Q: What does r²SCAN give for the (Al(Hf) + Al(Hf)) complex in monoclinic HfO2 (#14) (N↑ − N↓ equivalent to 1 μB at q = -1 and 0 μB at q = -2, higher-lying local minimum at q = -1) (remark: one charge is never the lowest (negative U); the host also self-traps holes; such energies were too low in their lab check)?
A: The vertical optical transition energy for hole ionization at q = -1 is 1.77 eV.